compound, space group, system, theory, result
FrKNaSb, P-3m1, on the lattice of FrRbNaSb, HSE06 hybrid DFT, stiffness matrix element C33 2.93 GPa; stiffness matrix element C44 5.82 GPa; Poisson's ratio (Voigt–Reuss–Hill average) 0.176; v_L (polycrystal) 1.828 km s⁻¹; v_t (polycrystal) 1.146 km s⁻¹; elastic Debye temperature θ_D 104.9 K
BaGeO8V2, "P-3m1, trigonal", -, DFT (PBEsol), stiffness matrix element C33 101.3 GPa; stiffness matrix element C44 29.95 GPa; Poisson's ratio (Voigt–Reuss–Hill average) 0.305; v_L (polycrystal) 5.581 km s⁻¹; v_t (polycrystal) 2.954 km s⁻¹; elastic Debye temperature θ_D 399.2 K
ordered VMn2Ge0.5Si0.5, "P4/mmm, tetragonal", -, r2SCAN meta-GGA, stiffness matrix element C33 461.3 GPa; stiffness matrix element C44 120.8 GPa; Poisson's ratio (Voigt–Reuss–Hill average) 0.283; v_L (polycrystal) 7.436 km s⁻¹; v_t (polycrystal) 4.090 km s⁻¹; elastic Debye temperature θ_D 602.4 K
CSe2, "P4_2/mnm, tetragonal", -, r2SCAN+D3(BJ), stiffness matrix element C33 7.77 GPa; stiffness matrix element C44 3.61 GPa; Poisson's ratio (Voigt–Reuss–Hill average) 0.325
AlB2O6Y, "R-3, rhombohedral", -, r2SCAN meta-GGA, stiffness matrix element C33 229.3 GPa; stiffness matrix element C44 74.67 GPa; Poisson's ratio (Voigt–Reuss–Hill average) 0.293; v_L (polycrystal) 8.681 km s⁻¹; v_t (polycrystal) 4.697 km s⁻¹; elastic Debye temperature θ_D 730.9 K
Al5Cu2Ta, "I4/mmm, tetragonal", -, DFT (PBEsol), stiffness matrix element C33 134.9 GPa; stiffness matrix element C44 87.55 GPa; Poisson's ratio (Voigt–Reuss–Hill average) 0.312; v_L (polycrystal) 5.631 km s⁻¹; v_t (polycrystal) 2.946 km s⁻¹; elastic Debye temperature θ_D 403.8 K
Li3AcSb2, P-3m1, on the lattice of Li3AcBi2, DFT (PBEsol), stiffness matrix element C33 76.53 GPa; stiffness matrix element C44 26.83 GPa; Poisson's ratio (Voigt–Reuss–Hill average) 0.190; v_L (polycrystal) 3.572 km s⁻¹; v_t (polycrystal) 2.211 km s⁻¹; elastic Debye temperature θ_D 248.1 K
Zr4HfSiN2, P-6m2, -, r2SCAN meta-GGA, stiffness matrix element C33 290.7 GPa; stiffness matrix element C44 68.37 GPa; Poisson's ratio (Voigt–Reuss–Hill average) 0.296; v_L (polycrystal) 5.800 km s⁻¹; v_t (polycrystal) 3.119 km s⁻¹; elastic Debye temperature θ_D 405.9 K
Ge4ScTiZr4, "P4/m, tetragonal", -, DFT (PBEsol), stiffness matrix element C33 201.3 GPa; stiffness matrix element C44 106.9 GPa; Poisson's ratio (Voigt–Reuss–Hill average) 0.239; v_L (polycrystal) 5.955 km s⁻¹; v_t (polycrystal) 3.489 km s⁻¹; elastic Debye temperature θ_D 435.6 K
NaO2Sc, "P6_3/mmc, hexagonal", -, DFT (PBEsol), stiffness matrix element C33 192.6 GPa; stiffness matrix element C44 34.33 GPa; Poisson's ratio (Voigt–Reuss–Hill average) 0.252; v_L (polycrystal) 7.469 km s⁻¹; v_t (polycrystal) 4.301 km s⁻¹; elastic Debye temperature θ_D 626.1 K
Au3B2Y, "P6/mmm, hexagonal", -, DFT (PBEsol), stiffness matrix element C33 241.8 GPa; stiffness matrix element C44 71.05 GPa; Poisson's ratio (Voigt–Reuss–Hill average) 0.357; v_L (polycrystal) 4.286 km s⁻¹; v_t (polycrystal) 2.022 km s⁻¹; elastic Debye temperature θ_D 273.9 K
YZn2SbO6, R3, -, DFT (PBEsol), stiffness matrix element C33 196.8 GPa; stiffness matrix element C44 64.39 GPa; Poisson's ratio (Voigt–Reuss–Hill average) 0.317; v_L (polycrystal) 6.216 km s⁻¹; v_t (polycrystal) 3.218 km s⁻¹; elastic Debye temperature θ_D 470.2 K
MgLa2SiO6, R-3, -, GAM, stiffness matrix element C33 310.9 GPa; stiffness matrix element C44 60.13 GPa; Poisson's ratio (Voigt–Reuss–Hill average) 0.337; v_L (polycrystal) 6.061 km s⁻¹; v_t (polycrystal) 3.005 km s⁻¹; elastic Debye temperature θ_D 445.0 K
Al9NiRu2Ti4, "P4mm, tetragonal", -, HSE06 hybrid DFT, stiffness matrix element C33 199.8 GPa; stiffness matrix element C44 102.8 GPa; Poisson's ratio (Voigt–Reuss–Hill average) 0.296; v_L (polycrystal) 6.864 km s⁻¹; v_t (polycrystal) 3.692 km s⁻¹; elastic Debye temperature θ_D 501.0 K
InRh3Zn2, "P4/mmm, tetragonal", -, r2SCAN meta-GGA, stiffness matrix element C33 273.0 GPa; stiffness matrix element C44 103.0 GPa; Poisson's ratio (Voigt–Reuss–Hill average) 0.306; v_L (polycrystal) 5.272 km s⁻¹; v_t (polycrystal) 2.788 km s⁻¹; elastic Debye temperature θ_D 381.9 K
ordered Si0.5Sn0.5, "P6_3mc, hexagonal", -, r2SCAN meta-GGA, stiffness matrix element C33 145.2 GPa; stiffness matrix element C44 34.05 GPa; Poisson's ratio (Voigt–Reuss–Hill average) 0.227; Vickers hardness (empirical model) 6.404 GPa; v_L (polycrystal) 5.175 km s⁻¹; v_t (polycrystal) 3.074 km s⁻¹
BaPPt2, "I4_1/amd, tetragonal", -, HSE06 hybrid DFT, stiffness matrix element C33 213.8 GPa; stiffness matrix element C44 14.78 GPa; Poisson's ratio (Voigt–Reuss–Hill average) 0.386; v_L (polycrystal) 3.692 km s⁻¹; v_t (polycrystal) 1.588 km s⁻¹; elastic Debye temperature θ_D 179.9 K
Ga6N2P3As, P3m1, -, r2SCAN meta-GGA, stiffness matrix element C33 229.9 GPa; stiffness matrix element C44 49.01 GPa; Poisson's ratio (Voigt–Reuss–Hill average) 0.263; Vickers hardness (empirical model) 8.466 GPa; v_L (polycrystal) 6.004 km s⁻¹; v_t (polycrystal) 3.406 km s⁻¹
Cs3NbO8, I-42m, on the lattice of Rb3NbO8, r2SCAN meta-GGA, stiffness matrix element C33 76.71 GPa; stiffness matrix element C44 8.98 GPa; Poisson's ratio (Voigt–Reuss–Hill average) 0.377; v_L (polycrystal) 4.070 km s⁻¹; v_t (polycrystal) 1.812 km s⁻¹; elastic Debye temperature θ_D 238.0 K
Ni2Se6Te, "P-31m, trigonal", -, DFT (PBEsol), stiffness matrix element C33 77.39 GPa; stiffness matrix element C44 25.11 GPa; Poisson's ratio (Voigt–Reuss–Hill average) 0.342; v_L (polycrystal) 3.965 km s⁻¹; v_t (polycrystal) 1.941 km s⁻¹; elastic Debye temperature θ_D 240.5 K
Mo3Nb3Ni2, "P4mm, tetragonal", -, DFT (PBEsol), stiffness matrix element C33 301.0 GPa; stiffness matrix element C44 90.47 GPa; Poisson's ratio (Voigt–Reuss–Hill average) 0.346; v_L (polycrystal) 5.800 km s⁻¹; v_t (polycrystal) 2.811 km s⁻¹; elastic Debye temperature θ_D 381.5 K
Ba2CoZnN, P4/mmm, -, DFT (PBEsol), stiffness matrix element C33 239.4 GPa; stiffness matrix element C44 22.93 GPa; Poisson's ratio (Voigt–Reuss–Hill average) 0.288; v_L (polycrystal) 4.067 km s⁻¹; v_t (polycrystal) 2.217 km s⁻¹; elastic Debye temperature θ_D 260.1 K
VSn2S6, R-3, -, rVV10, stiffness matrix element C33 35.76 GPa; stiffness matrix element C44 10.50 GPa; Poisson's ratio (Voigt–Reuss–Hill average) 0.285
RbGaAsH, P63mc, on the lattice of RbAlAsH, r2SCAN meta-GGA, stiffness matrix element C33 51.58 GPa; stiffness matrix element C44 22.74 GPa; Poisson's ratio (Voigt–Reuss–Hill average) 0.219; v_L (polycrystal) 4.055 km s⁻¹; v_t (polycrystal) 2.434 km s⁻¹; elastic Debye temperature θ_D 280.8 K
Hf6CO2, P-31m, -, HSE06 hybrid DFT, stiffness matrix element C33 318.8 GPa; stiffness matrix element C44 58.37 GPa; Poisson's ratio (Voigt–Reuss–Hill average) 0.311; v_L (polycrystal) 4.626 km s⁻¹; v_t (polycrystal) 2.423 km s⁻¹; elastic Debye temperature θ_D 322.8 K
C4Nb2TiW, "R3m, rhombohedral", -, r2SCAN meta-GGA, stiffness matrix element C33 560.0 GPa; stiffness matrix element C44 232.9 GPa; Poisson's ratio (Voigt–Reuss–Hill average) 0.224; v_L (polycrystal) 8.167 km s⁻¹; v_t (polycrystal) 4.874 km s⁻¹; elastic Debye temperature θ_D 728.0 K
ordered Mg0.5Zn0.5Sc2Ag, "R-3m, rhombohedral", -, r2SCAN meta-GGA, stiffness matrix element C33 146.3 GPa; stiffness matrix element C44 27.21 GPa; Poisson's ratio (Voigt–Reuss–Hill average) 0.306; v_L (polycrystal) 4.925 km s⁻¹; v_t (polycrystal) 2.603 km s⁻¹; elastic Debye temperature θ_D 317.7 K
B2F2O3Sn, "P31m, trigonal", -, HSE06 hybrid DFT, stiffness matrix element C33 50.66 GPa; stiffness matrix element C44 24.74 GPa; Poisson's ratio (Voigt–Reuss–Hill average) 0.208; v_L (polycrystal) 5.325 km s⁻¹; v_t (polycrystal) 3.235 km s⁻¹; elastic Debye temperature θ_D 481.8 K
Al2BiSb, "P-4m2, tetragonal", using the Ga2SbBi cell parameters, DFT (PBEsol), stiffness matrix element C33 75.37 GPa; stiffness matrix element C44 33.52 GPa; Poisson's ratio (Voigt–Reuss–Hill average) 0.287; v_L (polycrystal) 4.042 km s⁻¹; v_t (polycrystal) 2.210 km s⁻¹; elastic Debye temperature θ_D 235.9 K
NTi2Zn, "P6_3/mmc, hexagonal", -, DFT (PBEsol), stiffness matrix element C33 262.1 GPa; stiffness matrix element C44 88.55 GPa; Poisson's ratio (Voigt–Reuss–Hill average) 0.232; v_L (polycrystal) 7.045 km s⁻¹; v_t (polycrystal) 4.162 km s⁻¹; elastic Debye temperature θ_D 587.5 K
B2GaNSb2, "P3m1, trigonal", -, HSE06 hybrid DFT, stiffness matrix element C33 271.7 GPa; stiffness matrix element C44 64.64 GPa; Poisson's ratio (Voigt–Reuss–Hill average) 0.212; v_L (polycrystal) 5.990 km s⁻¹; v_t (polycrystal) 3.620 km s⁻¹; elastic Debye temperature θ_D 472.5 K
Sc5Bi4S, I4/mmm, on the lattice of Sc5Sb4S, DFT (PBEsol), stiffness matrix element C33 208.8 GPa; stiffness matrix element C44 24.78 GPa; Poisson's ratio (Voigt–Reuss–Hill average) 0.297; v_L (polycrystal) 4.224 km s⁻¹; v_t (polycrystal) 2.270 km s⁻¹; elastic Debye temperature θ_D 265.2 K